ordered Hf₀.₅Zr₀.₅O₂ in Pc, defect pair of an yttrium atom occupying a zirconium lattice site and an yttrium atom occupying a zirconium lattice site (Y_{Zr}–Y_{Zr}), polar orthorhombic phase, Hf and Zr in alternate (001) planes, charge -1, spin 1/2, about C1 symmetry; PBEsol on HSE06 geometries (remark: this charge is never the stable one); net spin on all the Hf atoms -0.02 electrons; net spin on all the O atoms 1.03 electrons; net spin on all the Y atoms 0.00 electrons; net spin on all the Zr atoms -0.01 electrons
HfSiO4 in I41/amd, Ti on Hf's site next to a vacancy of Si, charge -1, spin 1/2, about C2v symmetry; DD-PBE0 on HSE06 geometries; net spin on all the Hf atoms -0.02 electrons; net spin on all the O atoms 1.02 electrons; net spin on all the Si atoms 0.00 electrons; net spin on all the Ti atoms 0.00 electrons
monoclinic HfO₂ in P2₁/c, defect pair of a tungsten atom occupying a hafnium lattice site and an oxygen-site vacancy (W_{Hf}–V_{O}), charge 0, spin 1, on the O site with 4 Hf at a mean 2.20 Å, about C1 symmetry; r²SCAN on HSE06 geometries; net spin on all the Hf atoms 0.03 electrons; net spin on all the O atoms 0.42 electrons; net spin on all the W atoms 1.55 electrons
beta-Si₃N₄ in P6₃/m, defect pair of a hafnium atom occupying a silicon lattice site and a hafnium atom occupying a silicon lattice site (Hf_{Si}–Hf_{Si}), charge -1, spin 1/2, about C1 symmetry; PBEsol on HSE06 geometries; net spin on all the Hf atoms 0.53 electrons; net spin on all the N atoms 0.31 electrons; net spin on all the Si atoms 0.16 electrons